Computed values

CaBe(PO4)(OH) (P21/c) by HSE06 hybrid DFT → calculated band gap 7.7 eV
thoreaulite (SnTa2O6) by HSE06 hybrid DFT → calculated band gap 3.1 eV
ScInSe3 (R3m, no. 160) by DD-RSH-CAM with spin-orbit coupling → calculated band gap 1.9 eV
ordered CdTe0.75Se0.25 (P-43m, no. 215) by HSE06 hybrid DFT → calculated band gap 1.4 eV
HfCl2 (R3m) by HSE06 hybrid DFT → calculated band gap 1.4 eV
Cu10Mn2Sb4S13 (I-42m, no. 121) by HSE06 hybrid DFT → calculated band gap 1.8 eV
AgMgPS4 (I-4, no. 82) by HSE06 hybrid DFT → calculated band gap 3.2 eV
AlCrV2O6 (Ibca, no. 73) by HSE06 hybrid DFT → calculated band gap 2.8 eV
Si3N4 (C2/m, no. 12) by HSE06 hybrid DFT → calculated band gap 4.7 eV; vs experiment: Si3N4 (amorphous): band gap = 5.0 eV (stoichiometric)
BaSr2Sn2O7 (P4_2/mnm, no. 136) by HSE06 hybrid DFT → calculated band gap 3.6 eV
Na3VSe4 (P2_12_12_1, no. 19) by HSE06 hybrid DFT → calculated band gap 1.9 eV
BiCu2SbS4 (Cm, no. 8) by HSE06 hybrid DFT → calculated band gap 1.4 eV
Cd2Zn2PSeSBr (Pc, no. 7) by DD-r2SCANH with spin-orbit coupling → calculated band gap 2.6 eV
CrC16S7F48 (P1, no. 1) by DD-r2SCANH → calculated band gap 6.5 eV
SrCe2O4 (Cc) by HSE06 hybrid DFT → calculated band gap 3.4 eV
NaNbSe2 (P6_3/mmc, no. 194) by r2SCAN+rVV10 → calculated band gap 0.7 eV
La6Zn2O6Te2Se3 (I-4m2) by evGW0 → calculated band gap 3.1 eV
Cr8TiSn7As8O48 (C2, no. 5) by r2SCAN+U → calculated band gap 2.3 eV
Ag3AsS4 (Pmn21) by HSE06 hybrid DFT → calculated band gap 1.6 eV
Ti5Ru6Sb3 (R3m, no. 160) by r2SCAN meta-GGA → calculated band gap 0.0 eV
TiCoSb (P-62m, no. 189) by r2SCAN meta-GGA → calculated band gap 0.0 eV
Be15Al4O21 (P31m, no. 157) by DD-RSH-CAM → calculated band gap 10.9 eV
Ag15HgMoO4(AsO4)(SO4)2Te4 (P1, no. 1) by r2SCAN meta-GGA → calculated band gap 0.6 eV
Li2ScInO4 (I-4m2, no. 119) by HSE06 hybrid DFT → calculated band gap 4.5 eV
Zn2VF6 (P42/mnm) by r2SCAN+U → calculated band gap 1.1 eV
BeSiN2 (Pca21) by r2SCAN meta-GGA → calculated band gap 5.1 eV
ScNi4Ge (F-43m, no. 216) by r2SCAN meta-GGA → calculated band gap 0.0 eV
reidite-type HfSiO4 by HSEsol → calculated band gap 6.7 eV; vs experiment: HfSiO4 (amorphous): band gap = 6.0 eV
ScWN3 (R3c, no. 161) by G0W0 with spin-orbit coupling → calculated band gap 2.2 eV
B-Nb2O5 (C2/c, no. 15) by DD-RSH-CAM with spin-orbit coupling → calculated band gap 4.8 eV; vs experiment: Nb2O5 (phase not stated): band gap = 3.48 eV
CdSnSbP (Cc, no. 9) by r2SCAN+rVV10 → calculated band gap 0.3 eV
LiGdCu8Mg2Si4Te4Se12 (Pm) by HSE06 hybrid DFT → calculated band gap 1.6 eV